Calculated properties

## gas-phase reaction ZnH(OtBu) → Zn + tBuOH
transition-state theory on ωB97M-V//PBE0-D3(BJ) results
remark: not checked against measurements
log10 of the high-pressure-limit unimolecular rate constant k∞ in s⁻¹ at 200 °C: -16.2
log10 of the high-pressure-limit unimolecular rate constant k∞ in s⁻¹ at 300 °C: -10.9
log10 of the high-pressure-limit unimolecular rate constant k∞ in s⁻¹ at 400 °C: -7.2

## the gas-phase dissociation CHFClBr → CHFCl + Br
PBE0-D3(BJ)//ωB97X-D3(BJ) results
remark: not checked against measurements
bond strength (BDE, 0 K): 2.68 eV

## amorphous SiO2 with 4.1 OH/nm², reaction O-H* + Hf(NO3)4 → O-Hf(NO3)3* + HNO3 at a full inhibitor layer of acetic acid (bound by AcOH + OH* → C2H3O2* + H2O; 3.4 per nm²), surface cell area 1.45 nm²
r2SCAN+rVV10 results
remark: one patch of a glass that a learned potential made; the slab has a lower form
shorter reacting H-O distance at the transition state: 1.16 Å
longer active H-O distance in the transition state: 1.25 Å
d(Hf–O)_TS, shortest of 3 reacting pairs: 2.20 Å
longest reacting Hf–O distance at the TS (of 3): 3.37 Å

## reaction Ru(CO)2(PF3)(g) + e⁻ → Ru(CO)(PF3)⁺(g) + CO(g) + 2e⁻
B2GP-PLYP-D3(BJ)//ωB97X-D3(BJ) results
remark: not checked against measurements
thermochemical threshold Eth(0 K): 9.43 eV

## the gas-phase dissociative electron attachment e⁻ + YCl3(CO) → YCl2(CO) + Cl⁻
B2GP-PLYP-D3(BJ)//ωB97X-D3(BJ) results
remark: not checked against measurements
thermochemical threshold Eth(0 K): 1.64 eV

## Al(N(CH3)2)Br2 adsorbed on Al-terminated Al3Ti(110)
optB88-vdW//rev-vdW-DF2 results
remark: the same calculation in rev-vdW-DF2 missed its lab check
energy of adsorption (negative = exothermic): -2.57 eV
formation energy with Al(s), HBr(g), CH4(g), NH3(g) and H2(g) as reference species: -3.38 eV

## wet-etch step in which aqueous HF2⁻ breaks the Si-Ge bond of the SiGe cluster model SiH(GeH3)F-GeH3, 3 extra explicit H2O, [etchant] = 1 M, associative pathway
LC-ωPBE-D3(BJ)/SMD//B3LYP-D4 results
remark: this method missed its lab check; no saddle was found, so a constrained structure stands in for it
Gibbs free energy of the first transition state (Si-F bond formation) relative to the separated reactants at 25 °C: 35.9 kJ mol⁻¹
ΔG‡(TS2) with respect to the separated reactants for Si–Ge bond scission at 25 °C: 77.2 kJ mol⁻¹

## SiHBr2* dissociation to SiBr2* + H* over Si-terminated TiSi(210) (lattice constants b < c < a)
harmonic transition-state theory on r2SCAN+rVV10//rev-vdW-DF2 results
remark: the same calculation in rev-vdW-DF2 missed its lab check on barriers
log10 of the rate constant of the forward reaction in s⁻¹ at 200 °C: 8.1
log10 of the rate constant of the forward reaction in s⁻¹ at 300 °C: 9.0
log10 of the rate constant of the forward reaction in s⁻¹ at 400 °C: 9.6
lg(k_rev/s⁻¹) at 300 °C, site-normalised, unit coverages: 10.0

## the reaction AlH3(N(CH3)3)* → AlH2(N(CH3)3)* + H* on Al/Ni-terminated NiAl(110) precovered with 22.4 Ni per nm², 0.94 nm² cell
RPBE//rev-vdW-DF2 results
remark: a bond is so stretched that an adsorbate may be little more than its pieces; an adsorbed state may be short-lived; it may split as it lands; the top lies below the separated reactants or products
Ea from the adsorbed reactant: -0.01 eV

## ZrNiAl (P-62m), r2SCAN lattice parameters and atomic positions
PBEsol + Boltzmann transport with a constant mean free path results
remark: not checked against measurements
transverse orbital magnetoresistance ratio averaged over three axes for field times mean free path of 100 T nm: 0.75 %
transverse orbital magnetoresistance ratio averaged over three axes for field times mean free path of 1000 T nm: 25 %
orbital magnetoresistance with field parallel to current (average of three axes, B times mean free path = 100 T nm): 0.32 %
orbital magnetoresistance with field parallel to current (average of three axes, B times mean free path = 1000 T nm): 13 %

## SiFCH3 on the Co/Si-terminated (100) surface of CoSi
rev-vdW-DF2 results
remark: this method missed its lab check
ΔE_form (ref. CH4(g), SiH4(g), HF(g), H2(g)): -1.74 eV

## amorphous InGaZnO4 of low density (5.53 g/cm³), In atom (with a share of the trapped electrons; neighbours O at 2.08, 2.27 and 2.52 Å; nearest metal Ga at 2.68 Å; 3.38 Å from the defect) at an O vacancy holding one H (charge -1; as H on metal; the missing O was bonded to 2 In, 1 Ga and 1 Zn; nearest metals Zn at 1.9 Å, Ga at 2.0 Å, In at 2.6 Å, In at 2.8 Å and Ga at 3.2 Å)
HSE06 on r2SCAN geometries results
remark: such values missed their lab check, which had only other elements; a learned potential made the glass; metals trap two of the electrons, and in HSE06 such forms are almost never as stable as charge +1
¹¹⁵In NMR quadrupolar coupling parameter C_Q: -560 MHz
electric field gradient asymmetry parameter: 0.30